Computed values

Calculations on C12H22CoN4O6 (space group P-1) with r²SCAN+rVV10 yield an energy above hull of 132 meV/atom, a cohesive energy of 4.53 eV/atom and a density of 1.67 g/cm³.